Crystal	System	Theory	Remark	Result
In-Ga-Zn oxide (amorphous, 3:1:2 metal atomic ratio)	O atom (bonded to 1 In, 2 Ga and 1 Zn at 1.87 to 2.63 Å), quenched, defect-free, sample ID 4	r2SCAN meta-GGA	such values missed their lab check; a learned potential made the glass	¹⁷O quadrupole coupling constant (C_Q) 4.27 MHz; quadrupole asymmetry parameter η 0.35
amorphous In-Ga-Zn oxide (In:Ga:Zn = 3:1:1)	O atom (bonded to 2 In and 2 Ga; to 2 In and 1 Ga without the defect; 3.44 Å from the defect) at an O vacancy holding one H (charge -1; as H on metal; the missing O was bonded to 2 In and 1 Zn; nearest metals Ga at 1.1 Å, Zn at 1.8 Å, Zn at 2.0 Å, In at 3.3 Å and Zn at 3.4 Å)	LAK on r²SCAN geometries	such values missed their lab check; a learned potential made the glass; it may ionize in a larger cell; metals trap two of the electrons, and in HSE06 such forms are almost never as stable as charge +1	¹⁷O quadrupole coupling constant (C_Q) 2.29 MHz
reduced-density amorphous InGaZnO4 (ρ = 4.75 g cm⁻³)	O atom (bonded to 1 In, 1 Ga and 1 Zn; 3.18 Å from the defect) at interstitial H (charge +1; as a hydroxyl; nearest metals Ga at 2.4 Å, In at 2.7 Å, Ga at 3.3 Å, Zn at 3.5 Å and Ga at 3.7 Å)	LAK on r²SCAN geometries	such values missed their lab check; a learned potential made the glass; the sign means little, as η is near 1	¹⁷O quadrupole coupling constant (C_Q) -5.00 MHz
amorphous In-Ga-Zn oxide (In:Ga:Zn = 1:4:1)	O atom (bonded to 1 In and 2 Ga; 2.86 Å from the defect) at an O vacancy holding two H (charge +2; as one H on metal and a hydroxyl; the missing O was bonded to 1 In and 2 Ga; nearest metals Ga at 1.6 Å, Ga at 2.0 Å, In at 2.6 Å, Ga at 3.2 Å and Ga at 3.3 Å)	r2SCAN meta-GGA	such values missed their lab check; a learned potential made the glass	¹⁷O quadrupole coupling constant (C_Q) 5.83 MHz; quadrupole asymmetry parameter η 0.22